DFT results

| Crystal | Symmetry | Functional | Result |
|---|---|---|---|
| RuTa<sub>3</sub> | #223 | HSE | density of states within about 0.2 eV of the Fermi level 0.478 states/eV per atom |
| TcCsRb<sub>2</sub>O<sub>4</sub> | #82 | r2SCAN+D3(BJ) | static dielectric constant 8.7 |